First-principles data

formula  symmetry  system  method  remark  result
monoclinic AsBiGaIn  Cm, monoclinic  -  GGA-PBEsol  doubtful  density of states N(E) averaged over approximately E_F ± 0.2 eV 0.063 states/eV per atom
monoclinic Ag₇AuInPb  Pm, monoclinic  -  MACE-MPA-0 (machine-learned potential)  -  Hill shear modulus 12.64 GPa; Young's modulus (Voigt–Reuss–Hill average) 35.51 GPa; VRH Poisson's ratio 0.405; longitudinal wave velocity of the polycrystalline aggregate 2.744 km s⁻¹; aggregate shear-wave velocity V_S 1.096 km s⁻¹; θ_D from elastic constants 135.9 K
HfTe2  P-3m1  -  DFT-LDA  -  cell volume per atom 28 Å³/atom
GaBAs2  R3m  -  HSE06@PBE  -  calculated lowest direct band-gap energy E_dir 0.895 eV
orthorhombic B₂CoFe  Amm2, orthorhombic  -  GGA-PBEsol  -  cell volume per atom 8 Å³/atom
rhombohedral B₂NP  R3m, rhombohedral  +3% isotropic strain within the (0001) plane  DFT-LDA  -  energy relative to the unstrained structure 23.82 meV per atom; average in-plane normal stress (+ tensile, − compressive) 14.73 GPa
rhombohedral CGePb₂  R3m, rhombohedral  -  RPBE+D3  -  density of states N(E) averaged over approximately E_F ± 0.2 eV 0.265 states/eV per atom; mean magnitude of the group velocity on the Fermi surface 5.373 10⁵ m/s
orthorhombic C₃Ta₂W  Cmcm, orthorhombic  -  GGA-PBEsol  -  unit cell dimension a 4.401 Å; b-axis lattice constant 13.25 Å; cell parameter along the c axis 4.401 Å; D_calc 15.05 g/cc; mean nearest-neighbor separation 2.196 Å